Simulation summary

Q: What does GGA-PBEsol give for orthorhombic ordered Zr0.75Ti0.25Se (Fdd2)?
A: The mean density of states in a window of roughly ±0.4 eV centred on EF is 0.451 states/eV per atom.

Task: estimate the GGA-PBEsol result for monoclinic ordered Sn0.5Ge0.5Se (C2/m) (-2% uniaxial strain along [0001]).
Answer: atomic volume 24 A^3/atom

Q: What does r2SCAN+D3(BJ) give for tetragonal Fr2AsOF5 (I4mm) (at 4.5 GPa)?
A: The atomic volume is 18 A^3/atom.

Task: estimate the r²SCAN result for tetragonal CoNiCu3Al5 (P4mm).
Answer: transverse acoustic velocity vT in polycrystalline form 3.589 km s⁻¹ and Debye temperature from elastic constants 515.4 K

Q: What does r2SCAN+rVV10 give for monoclinic VPtS3Se (Pm) (on the lattice of SnPtS3Se) (remark: doubtful: the cells may differ in a second way, such as a distortion that only some of them made, so their differences needn't come from the stated change)?
A: The 589 nm reflectivity is 34.53 %, the 589 nm refractive index is 3.266 and the extinction coefficient κ (λ = 589 nm) is 1.325.

Q: What does HSE give for monoclinic AuBiTe (C2/c) (+0.8% biaxial strain in the (001) plane)?
A: The a is 12.27 Å, the lattice constant b is 4.770 Å, the length of lattice vector c is 12.75 Å, the D_calc is 9.878 g/cm3, the average nearest-neighbor distance is 2.757 Å and the smallest first-neighbour distance of gold is 2.734 Å.

Q: What does r²SCAN give for cubic Pb4Al6O12Te (I-43m)?
A: The CBM effective mass is 0.75 m_0.

Task: estimate the GGA-PBEsol result for orthorhombic Pb2ScBiSn2O9 (Cmmm) (on the lattice of Ba2ScBiSn2O9).
Answer: median optical transition energy 5.201 eV

Task: estimate the GGA-PBEsol result for rhombohedral Nb6Pt7 (R-3m).
Answer: E_f -0.5 eV/atom

Task: estimate the rigid-ion Morse (force field) result for LN-type zinc metatitanate (+0.75% shear strain between [0001] and [1-100]).
Answer: strain energy 0.168 meV atom⁻¹ and shear stress component 0.713 GPa

Q: What does SCAN give for tetragonal AgAlGeO4 (I-4) (+2.4% biaxial strain in the (001) plane) (remark: doubtful)?
A: The hole effective mass (harmonic mean over directions) is 4.118 m_0.

Q: What does GGA-PBEsol give for tetragonal Mg2TaPt4Si3 (P-4m2) (remark: without LO-TO splitting)?
A: The highest optical phonon frequency at Γ is 472 cm-1.

Q: What does DFT-LDA give for 3R-tantalum carbosulfide?
A: The mean density of states in a window of roughly ±0.2 eV centred on EF is 0.281 states/eV per atom.

Task: estimate the HSE03 result for Co5Ni6Al (Immm).
Answer: calculated band gap 0.0 eV

Task: estimate the HSE result for rock-salt titanium carbide.
Answer: mean density of states in a window of roughly ±0.2 eV centred on EF 0.091 states/eV per atom

Task: estimate the HSE result for trigonal Fr3HCl2 (P-3m1).
Answer: C33 16.74 GPa, C44 8.11 GPa, Hill-averaged Poisson ratio 0.274, polycrystalline longitudinal sound velocity 1.947 km s⁻¹, transverse acoustic velocity vT in polycrystalline form 1.086 km s⁻¹ and Debye temperature from elastic constants 102.9 K